DFT results

| Crystal | Case | Theory | Remark | log10(s_r) at 300 °C, with s_r the reactive sticking coefficient without blocking by the layer |
|---|---|---|---|---|
| reaction Rh(acac)(cod)* → Rh(cyclo[CH2CH2CHCHCH2CHCHCH])(acac)* + H* on Rh(111) precovered with 5.7 CO per nm² | 1.57 nm² cell, acac: acetylacetonate, cod: 1,5-cyclooctadiene | harmonic transition-state theory on r2SCAN+rVV10//rev-vdW-DF2 | the same calculation in rev-vdW-DF2 missed its lab check on clean surfaces' barriers; any barrier to entering the layer is left out; the slab's lower magnetic state isn't used; may be too fast, as any rise to the separated fragments isn't counted | 0.0 |